Calculated properties

Task: estimate the r²SCAN result for SrAgSCl (P4/nmm) (-2.4% [001] uniaxial strain).
Answer: theoretical Eg (direct) 1.634 eV

Task: estimate the HSEsol result for Ta₂Fe₃Mn (R3̄m).
Answer: magnetization M 1.5 μB per atom

Task: estimate the rVV10 result for WNiPd3 (Cm) (remark: doubtful: it includes the strain energy of another functional's geometry).
Answer: energy relative to the composition-weighted average of WPd₄ and WNi₄ in their I4/m forms 38.14 meV atom⁻¹

Task: estimate the vdW-DF3-opt1 result for Cd₂SrBr₆ (P6̄2m) (remark: doubtful: the cell is unstable against strain in DFT).
Answer: elastic stiffness coefficient c11 -42.26 GPa, elastic stiffness coefficient c12 133.8 GPa, elastic stiffness coefficient c13 24.97 GPa, elastic stiffness coefficient c33 41.53 GPa and elastic stiffness coefficient c44 12.98 GPa

Task: estimate the HISS result for ordered Ge₀.₇₅Si₀.₂₅ (R3m).
Answer: theoretical VBM–CBM gap 1.2 eV

Q: What does BEEF-vdW give for Co₃Ag₂Sn (C2/m)?
A: The enthalpy of formation is 0.3 eV per atom.

Task: estimate the SevenNet-0 (machine-learned potential) result for TaCu₃Al₂ (P4/mmm) (remark: doubtful: it relaxed to a cell whose proportions differ from the given one's by over 8%).
Answer: elastic stiffness coefficient c11 135.1 GPa, elastic stiffness coefficient c12 138.2 GPa, elastic stiffness coefficient c13 115.8 GPa, elastic stiffness coefficient c33 117.7 GPa and elastic stiffness coefficient c44 36.92 GPa

Q: What does SCAN give for Sc₃IrGa₂Al₃ (P6̄2m)?
A: The enthalpy of formation is -0.9 eV per atom.

Q: What does MACE-MPA-0 (machine-learned potential) give for Sc₂Te (P3̄m1)?
A: The elastic stiffness coefficient c44 is 34.92 GPa, the Voigt-Reuss-Hill Poisson ratio ν_VRH is 0.255, the vL (polycrystal) is 4.394 km s⁻¹, the isotropic aggregate VS is 2.520 km s⁻¹ and the θD from the mean sound velocity is 280.3 K.

Task: estimate the SCAN+rVV10 result for Ti₆PdIn (Pm3̄).
Answer: DOS within ~0.2 eV of EF 1.115 states/eV per atom

Q: What does vdW-DF-cx give for SnAs₂S₂Te₂ (R3m) (remark: doubtful: it includes the strain energy of another functional's geometry)?
A: The enthalpy of formation is -0.2 eV per atom.

Task: estimate the r²SCAN result for Cu₇P (Fm3̄m).
Answer: enthalpy of formation 0.0 eV per atom

Q: What does HSE06 give for TaRhCu₄ (F4̄3m)?
A: The DOS within ~0.2 eV of EF is 0.132 states/eV per atom.

Q: What does rVV10 give for SbGaSSe₂ (R3m)?
A: The conduction-band effective mass is 0.26 m0.

Q: What does r²SCAN give for Ba₂LaBiO₆ (C2/m) (-1.5% [010] uniaxial strain)?
A: The ΔE vs. the undeformed cell is 1.625 meV atom⁻¹ and the uniaxial stress (tension positive) is -2.036 GPa.

Task: estimate the PBEsol result for CdAsP (C2).
Answer: bulk elastic modulus 48 GPa

Task: estimate the MS2 result for molybdenum digermanide (Fddd) (remark: doubtful: it relaxed to a cell whose proportions differ from the given one's by over 8%).
Answer: DOS within ~0.2 eV of EF 0.392 states/eV per atom

Task: estimate the SOGGA11 result for In4AlPAs4 (Imm2) (+2% uniaxial strain along [100]).
Answer: ΔE vs. the undeformed cell 1.901 meV atom⁻¹ and uniaxial stress (tension positive) 1.172 GPa

Task: estimate the PBEsol result for MgCo₅ (P6̄2m).
Answer: magnetization M 1.2 μB per atom

Q: What does LDA+SOC give for silver cadmium iodide (I4̄2m) (remark: without LO-TO splitting)?
A: The maximum zone-center phonon frequency (no LO-TO splitting) is 150 cm^-1.

Task: estimate the PBEsol result for SrMoF₆ (P312).
Answer: maximum atom-resolved spin moment 1.678 μB

Task: estimate the PBEsol result for SrAu₃Ga₂ (P6/mmm).
Answer: elastic stiffness coefficient c33 165.2 GPa, elastic stiffness coefficient c44 33.91 GPa, unscreened plasma energy averaged over polarisation directions 5.563 eV, basal-plane Drude plasma energy ħω_p 4.410 eV, c-axis Drude plasma frequency 7.344 eV and direction-averaged ρλ 13.60 10⁻¹⁶ Ω m²

Q: What does PBEsol give for TaNb₃C₂As₂ (P3m1)?
A: The frequency of the lowest Γ-point optical mode (negative values denote imaginary frequencies) is 102.6 cm^-1.

Q: What does r2SCAN+D3(BJ) give for MgV2F6 (C2/m) (remark: not the ground state)?
A: The density ρ is 3.648 g/cm3, the ⟨dNN⟩ is 2.036 angstrom, the a-axis length is 9.972 angstrom, the unit-cell parameter b is 3.180 angstrom, the lattice parameter c is 6.906 angstrom and the β (conventional cell) is 93.33 degrees.